amorphous multicomponent oxide with In, Ga and Zn cations in a mole ratio of 3:1:1, O atom (neighbours Ga at 1.92 Å (which has 4 O), Zn at 1.99 Å (4 O), In at 2.15 Å (5 O), In at 2.48 Å (6 O); 2.55 Å from the defect) at an O vacancy (charge 0; the missing O was bonded to 2 In, 1 Ga and 1 Zn; nearest metals In at 1.4 Å, Ga at 1.7 Å, Zn at 2.5 Å, In at 2.5 Å and In at 3.7 Å)
functional: LAK with a full core hole on r²SCAN geometries
remark: such values missed their lab check; a learned potential made the glass
E_onset(with defect) − E_onset(without defect) for the same atom's O K-edge absorption: -0.09 eV
E_centroid(with defect) − E_centroid(without defect) for the same atom's O K-edge absorption: -0.24 eV

amorphous In-Ga-Zn oxide (In:Ga:Zn = 1:3:2), O atom (neighbours Ga at 1.85 Å (which has 4 O), Ga at 1.85 Å (4 O), Zn at 1.89 Å (3 O); 2.84 Å from the defect) at an O vacancy (charge 0; the missing O was bonded to 2 Ga and 1 Zn; nearest metals Ga at 1.5 Å, Ga at 1.8 Å, Zn at 2.7 Å, Ga at 3.4 Å and Zn at 3.5 Å)
functional: r²SCAN with a full core hole
remark: such values missed their lab check; a learned potential made the glass
E_onset(with defect) − E_onset(without defect) for the same atom's O K-edge absorption: 0.40 eV
E_centroid(with defect) − E_centroid(without defect) for the same atom's O K-edge absorption: 0.12 eV

amorphous In-Ga oxide (In:Ga = 3:1), O atom (neighbours In at 2.17 Å (which has 4 O), In at 2.20 Å (6 O), In at 2.21 Å (5 O), In at 2.42 Å (5 O); 2.63 Å from the defect) at an O vacancy (charge 0; the missing O was bonded to 3 In; nearest metals In at 1.8 Å, In at 2.2 Å, In at 2.3 Å, In at 2.8 Å and Ga at 3.8 Å)
functional: LAK with a full core hole on r²SCAN geometries
remark: such values missed their lab check; a learned potential made the glass
E_onset(with defect) − E_onset(without defect) for the same atom's O K-edge absorption: -0.54 eV
E_centroid(with defect) − E_centroid(without defect) for the same atom's O K-edge absorption: -0.26 eV

InGaZnO₄ (amorphous, low density, 5.53 g/cm³), O atom (of a hydroxyl; neighbours In at 2.19 Å (which has 6 O), In at 2.20 Å (6 O); H at 0.965 Å; 0.97 Å from the defect) at interstitial H (charge +1; as a hydroxyl; nearest metals In at 2.7 Å, In at 2.7 Å, Ga at 2.9 Å, In at 3.6 Å and Ga at 4.0 Å)
functional: r²SCAN with a full core hole
remark: such values missed their lab check; a learned potential made the glass
E_onset(with defect) − E_onset(without defect) for the same atom's O K-edge absorption: 1.45 eV
E_centroid(with defect) − E_centroid(without defect) for the same atom's O K-edge absorption: 0.77 eV

amorphous multicomponent oxide with In, Ga and Zn cations in a mole ratio of 3:1:2, O atom (neighbours Zn at 1.83 Å (which has 3 O), In at 2.09 Å (5 O), In at 2.11 Å (6 O); 2.98 Å from the defect) at an O vacancy (charge +2; the missing O was bonded to 2 In and 2 Zn; nearest metals Zn at 1.9 Å, In at 2.2 Å, In at 2.3 Å, Zn at 2.5 Å and In at 3.6 Å)
functional: r²SCAN with half a core hole
remark: such values missed their lab check; a learned potential made the glass
E_onset(with defect) − E_onset(without defect) for the same atom's O K-edge absorption: 0.17 eV
E_centroid(with defect) − E_centroid(without defect) for the same atom's O K-edge absorption: -0.05 eV

amorphous multicomponent oxide with In, Ga and Zn cations in a mole ratio of 1:3:6, O atom (neighbours Ga at 1.86 Å (which has 4 O), Zn at 1.95 Å (4 O), Zn at 2.00 Å (3 O), Zn at 2.24 Å (4 O); 2.69 Å from the defect) at an O vacancy (charge 0; the missing O was bonded to 4 Zn; nearest metals Zn at 1.6 Å, Zn at 1.7 Å, Zn at 1.8 Å, Zn at 1.9 Å and Zn at 2.7 Å)
functional: r²SCAN with half a core hole
remark: such values missed their lab check; a learned potential made the glass
E_onset(with defect) − E_onset(without defect) for the same atom's O K-edge absorption: -0.64 eV
E_centroid(with defect) − E_centroid(without defect) for the same atom's O K-edge absorption: -0.11 eV

amorphous multicomponent oxide with In, Ga and Zn cations in a mole ratio of 1:1:2, O atom (of a hydroxyl; neighbours Ga at 1.88 Å (which has 4 O), Zn at 2.04 Å (4 O); H at 0.981 Å; 0.98 Å from the defect) at interstitial H (charge +1; as a hydroxyl; nearest metals Ga at 2.3 Å, Zn at 2.4 Å, Ga at 2.7 Å, Zn at 2.9 Å and Ga at 3.6 Å)
functional: r²SCAN with half a core hole
remark: such values missed their lab check; a learned potential made the glass
E_onset(with defect) − E_onset(without defect) for the same atom's O K-edge absorption: 1.90 eV
E_centroid(with defect) − E_centroid(without defect) for the same atom's O K-edge absorption: 0.86 eV

Ga₂O₃ in the amorphous state, O atom (neighbours Ga at 1.86 Å (which has 5 O), Ga at 1.89 Å (4 O), Ga at 1.91 Å (5 O); 2.31 Å from the defect) at an O vacancy (charge +2; the missing O was bonded to 4 Ga; nearest metals Ga at 1.9 Å, Ga at 2.1 Å, Ga at 2.4 Å, Ga at 2.6 Å and Ga at 3.1 Å)
functional: r²SCAN with a full core hole
remark: such values missed their lab check; a learned potential made the glass
E_onset(with defect) − E_onset(without defect) for the same atom's O K-edge absorption: 0.39 eV
E_centroid(with defect) − E_centroid(without defect) for the same atom's O K-edge absorption: 0.32 eV

amorphous multicomponent oxide with In, Ga and Zn cations in a mole ratio of 2:1:2, O atom (neighbours Ga at 1.82 Å (which has 4 O), Zn at 2.01 Å (4 O), In at 2.08 Å (4 O); 2.77 Å from the defect) at an O vacancy (charge +2; the missing O was bonded to 1 Ga and 3 Zn; nearest metals Ga at 2.1 Å, Zn at 2.2 Å, Zn at 2.3 Å, Zn at 2.7 Å and Zn at 3.2 Å)
functional: r²SCAN with a full core hole
remark: such values missed their lab check; a learned potential made the glass; includes a lasting rearrangement of the glass
E_onset(with defect) − E_onset(without defect) for the same atom's O K-edge absorption: -0.17 eV
E_centroid(with defect) − E_centroid(without defect) for the same atom's O K-edge absorption: 0.12 eV

amorphous multicomponent oxide with In, Ga and Zn cations in a mole ratio of 1:2:1, O atom (neighbours Ga at 1.83 Å (which has 4 O), Ga at 1.85 Å (4 O), Zn at 1.99 Å (4 O); 3.11 Å from the defect) at an O vacancy (charge +2; the missing O was bonded to 3 Ga; nearest metals Ga at 2.5 Å, Ga at 2.6 Å, Ga at 2.8 Å, Zn at 3.5 Å and Ga at 3.6 Å)
functional: r²SCAN with half a core hole
remark: such values missed their lab check; a learned potential made the glass; includes a lasting rearrangement of the glass
E_onset(with defect) − E_onset(without defect) for the same atom's O K-edge absorption: -0.43 eV
E_centroid(with defect) − E_centroid(without defect) for the same atom's O K-edge absorption: -0.29 eV

amorphous multicomponent oxide with In, Ga and Zn cations in a mole ratio of 4:2:3, O atom (of a hydroxyl; neighbours Zn at 2.02 Å (which has 5 O), Zn at 2.03 Å (4 O), In at 2.45 Å (6 O); H at 0.973 Å; 0.97 Å from the defect) at interstitial H (charge +1; as a hydroxyl; nearest metals Zn at 2.4 Å, In at 2.5 Å, Zn at 2.5 Å, In at 2.6 Å and In at 2.6 Å)
functional: r²SCAN with a full core hole
remark: such values missed their lab check; a learned potential made the glass
E_onset(with defect) − E_onset(without defect) for the same atom's O K-edge absorption: 1.85 eV
E_centroid(with defect) − E_centroid(without defect) for the same atom's O K-edge absorption: 1.12 eV

amorphous multicomponent oxide with In, Ga and Zn cations in a mole ratio of 5:1:3, O atom (of a hydroxyl; neighbours In at 2.16 Å (which has 6 O), In at 2.17 Å (6 O), In at 2.38 Å (5 O); H at 1.003 Å; 1.0 Å from the defect) at interstitial H (charge +1; as a hydroxyl; nearest metals Zn at 2.4 Å, In at 2.7 Å, In at 2.9 Å, In at 2.9 Å and In at 2.9 Å)
functional: LAK with a full core hole on r²SCAN geometries
remark: such values missed their lab check; a learned potential made the glass; includes a lasting rearrangement of the glass
E_onset(with defect) − E_onset(without defect) for the same atom's O K-edge absorption: 1.87 eV
E_centroid(with defect) − E_centroid(without defect) for the same atom's O K-edge absorption: 1.25 eV